Simulation summary

| Formula | Symmetry | Functional | Result |
|---|---|---|---|
| NpNiRu | Imma | r2SCAN meta-GGA | calculated density 13.68 g/cm^3; decomposition energy ΔE_d (compound minus competing phases) -17 meV atom⁻¹; cohesive energy 5.38 eV/atom; DOS(E_F) 1.09 per eV per atom |
| NiInW2O8 | P1 | r2SCAN+U | calculated density 8.11 g/cm^3; decomposition energy ΔE_d (compound minus competing phases) 34 meV atom⁻¹ |